DFT results

* ligand-transfer intermediate in the gas-phase reaction MoBr<sub>4</sub> + BCl<sub>3</sub> → MoBr<sub>3</sub>Cl + BBrCl<sub>2</sub>, triplet state, old and new bonds both present: ωB97X-D3(BJ) B-Br distance (bond that the reaction forms) 2.31 Å, B-Br Mayer bond order (bond that the reaction forms) 0.54